We ran SevenNet-0+D3(BJ) (machine-learned potential) on BaGeO3 (space group P212121) and found that its energy of formation is -2.41 eV per atom.

When Ni2YbAsP (space group Fmm2) is calculated with MACE-MPA-0 (machine-learned potential), the shear modulus (Hill average) is 52.53 GPa, the Young's modulus (Hill average) is 135.6 GPa, the energy of mixing from YbNi2P2 and YbNi2As2 in the I4/mmm structure is 2.915 meV/atom, the Poisson's ratio (Hill average) is 0.291, the longitudinal speed of sound in a polycrystal is 4.524 km/s and the transverse speed of sound in a polycrystal is 2.458 km/s.

We ran r2SCAN on a neutral chromium vacancy (next to 2 Co, 4 Cr and 6 Hf) in CoCrHf (space group Amm2) (supercell of 36 atoms) and found that its mean outward shift of the defect site's first shell of neighbours is 0.001 Å and its largest shift of a host atom is 0.233 Å.

When the In3Se2S2 (0 1 0) surface (space group C2/m) (3.9 Å thin film) is calculated with r2SCAN, the work function is 5.57 eV.

When a neutral tellurium vacancy in Ca2TeO5 (space group C2/c) (supercell of 32 atoms) is calculated with HSEsol, the calculated widest gap near the Fermi level is 2.704 eV, the calculated gap between filled and empty levels is 2.704 eV, the net spin moment of the cell is 2 μB and the largest spin moment on one atom is 0.558 μB.

We ran optPBE-vdW on Sb substituting for Te (next to 2 Mo and 1 W) in WMo3Se6Te2 (space group Pm) (1 in 4) and found that its calculated widest gap near the Fermi level is 0.470 eV and its calculated gap between filled and empty levels is 0.000 eV.

We ran HSE06 on Pt5SnSb (space group P4/mmm) and found that its density of states within about 0.4 eV of the Fermi level is 0.296 states/eV per atom.

When neutral antisite antimony on the bismuth sublattice in BiNa2SbTe4 (space group P2/m) (supercell of 32 atoms) is calculated with HSE06, the calculated widest gap near the Fermi level is 1.281 eV and the calculated gap between filled and empty levels is 1.281 eV.

We ran r2SCAN on YBiO2Se (space group Cmcm) and found that its volume is 18.0 Å³ per atom.

We ran LDA on Sn3S3Se2Te (space group Cm) and found that its density of states within about 0.2 eV of the Fermi level is 0.100 states/eV per atom.

We ran DD-r2SCANH on Al4In3P6As (space group Cm) and found that its calculated widest gap near the Fermi level is 2.469 eV and its calculated gap between filled and empty levels is 2.469 eV.

When the Nb2Ti3C4 (0 0 1) surface (space group C2/m) (6.5 Å thin film) is calculated with PBEsol, the surface energy is 2.66 J/m².